Sn (elemental tin) (P6_3/mmc), (0001) face, slab thickness 3.8 Å, H-passivated; PBE; film thickness t between the outermost non-hydrogen atom centers: 0.832 Å; closest contact distance among atoms other than hydrogen: 2.838 Å
c-elemental silicon (1 1 0) surface, slab thickness 11.5 Å, H-passivated; PBEsol; film thickness t between the outermost non-hydrogen atom centers: 9.579 Å; closest contact distance among atoms other than hydrogen: 2.345 Å
ordered Ge0.25Si0.75 (0 0 1) surface (P2/m), slab thickness 13.5 Å, H-passivated; PBE; film thickness t between the outermost non-hydrogen atom centers: 11.22 Å; closest contact distance among atoms other than hydrogen: 2.354 Å
2H-carborundum (11-20) surface (P6_3mc), slab thickness 4.6 Å, H-passivated; PBEsol; film thickness t between the outermost non-hydrogen atom centers: 3.045 Å; closest contact distance among atoms other than hydrogen: 1.871 Å
SnSi2 (1 0 1) surface (I4_1/amd), slab thickness 8.0 Å, H-passivated; PBEsol; film thickness t between the outermost non-hydrogen atom centers: 6.942 Å; closest contact distance among atoms other than hydrogen: 2.334 Å
4H-germanium (0001) surface, slab thickness 6.6 Å, H-passivated; PBEsol; film thickness t between the outermost non-hydrogen atom centers: 4.006 Å; closest contact distance among atoms other than hydrogen: 2.442 Å
SiSn (Cm), (010) surface, 4.2 Å film, hydrogen-capped; PBEsol; film thickness t between the outermost non-hydrogen atom centers: 2.375 Å; closest contact distance among atoms other than hydrogen: 2.334 Å
SiGe (Pmma), (001) surface, 11.0 Å film, hydrogen-capped; LDA; film thickness t between the outermost non-hydrogen atom centers: 9.501 Å; closest contact distance among atoms other than hydrogen: 2.351 Å
zinc-blende Sn0.5Ge0.5 (1 1 0) surface, slab thickness 8.7 Å, H-passivated; PBEsol; film thickness t between the outermost non-hydrogen atom centers: 6.398 Å; closest contact distance among atoms other than hydrogen: 2.621 Å
ordered Sn0.25Ge0.75 (11-20) surface (P3m1), slab thickness 6.2 Å, H-passivated; PBEsol; film thickness t between the outermost non-hydrogen atom centers: 4.268 Å; closest contact distance among atoms other than hydrogen: 2.449 Å
C (Fd-3m), (111) surface, 4.1 Å film, hydrogen-capped; PBE; film thickness t between the outermost non-hydrogen atom centers: 2.535 Å; closest contact distance among atoms other than hydrogen: 1.538 Å
Si3GeSn2 (1 0 0) surface (Imm2), slab thickness 4.1 Å, H-passivated; PBEsol; film thickness t between the outermost non-hydrogen atom centers: 2.338 Å; closest contact distance among atoms other than hydrogen: 2.332 Å
ordered Sn0.25Si0.75 (10-10) surface (P-3m1), slab thickness 10.5 Å, H-passivated; PBE; film thickness t between the outermost non-hydrogen atom centers: 8.461 Å; closest contact distance among atoms other than hydrogen: 2.366 Å
SiGe3 (Imm2), (010) surface, 13.1 Å film, hydrogen-capped; PBEsol; film thickness t between the outermost non-hydrogen atom centers: 10.52 Å; closest contact distance among atoms other than hydrogen: 2.387 Å
SnGe4Si (Imm2), (010) surface, 8.2 Å film, hydrogen-capped; PBEsol; film thickness t between the outermost non-hydrogen atom centers: 6.194 Å; closest contact distance among atoms other than hydrogen: 2.428 Å